crystal; space group; theory; mean high-frequency relative permittivity; static refractive index n(0) averaged over directions; birefringence n_∥ − n_⊥ relative to the optic axis
LiLu₂NbO₆; No. 146; r²SCAN+D3(BJ)-ATM; 4.024; 2.006; -0.062